{"formula": "TaAu", "sg": "Pm-3m", "xc": "EAM (force field)", "enthalpy of mixing ΔH_mix with respect to pure Im-3m tantalum and Im-3m gold [meV atom⁻¹]": 465.2}
{"formula": "Ta3Au", "sg": "Fm-3m", "xc": "EAM (force field)", "enthalpy of mixing ΔH_mix with respect to pure Im-3m tantalum and Im-3m gold [meV atom⁻¹]": 348.2}